Density, by material and method

BaS2 (C2/c)
- calculated, DFT (PBE): 3.72 g/cm³
- calculated, r2SCAN meta-GGA: 3.74 g/cm³
- calculated, DFT-LDA: 4.085 g/cm³
- lab: 3.84 g/cm³ (YbS2 type, single crystal, X-ray density, X-ray diffraction)

HF (Cmcm)
- calculated, r2SCAN+rVV10: 2 g/cm³
- lab: 1.663 g/cm³ (orthorhombic, 148 K)

Cu12Sb4S13 (I-43m)
- calculated, r2SCAN meta-GGA: 5.06 g/cm³
- lab: 4.99 g/cm³ (tetrahedrite, calculated from X-ray cell)
- lab: 5.024 g/cm³ (tetrahedrite, 299 K, X-ray cell volume)
- lab: 4.9 g/cm³ (tetrahedrite)
- lab: 4.97 g/cm³ (tetrahedrite, natural mineral)

CaCu (Pnma)
- calculated, r2SCAN meta-GGA: 3.65 g/cm³
- calculated, r2SCAN+rVV10: 3.71 g/cm³
- lab: 3.52 g/cm³ (α, X-ray diffraction)

Pb2As2S5 (P21)
- calculated, r2SCAN+rVV10: 5.63 g/cm³
- calculated, r2SCAN meta-GGA: 5.38 g/cm³
- lab: 5.41 g/cm³ (dufrénoysite)
- lab: 5.61 g/cm³ (dufrénoysite, calculated from X-ray cell)

Bi4Cu4S9 (Pnma)
- calculated, r2SCAN meta-GGA: 6.3 g/cm³
- lab: 6.238 g/cm³ (single crystal, X-ray density, X-ray diffraction)

antifluorite K2Se
- calculated, DFT-LDA: 2.522 g/cm³
- calculated, DFT (PBEsol): 2.361 g/cm³
- calculated, DFT (PBE): 2.25 g/cm³
- lab: 2.29 g/cm³ (cubic, 298 K)

EuF2 (Fm-3m)
- calculated, DFT (PBEsol): 6.635 g/cm³
- calculated, HSE06 hybrid DFT: 6.28 g/cm³
- calculated, DFT (PBE): 6.21 g/cm³
- lab: 6.495 g/cm³ (cubic)
- lab: 6.5 g/cm³ (cubic)
- lab: 6.35 g/cm³ (CaF2 type, powder, 303 K, X-ray diffraction)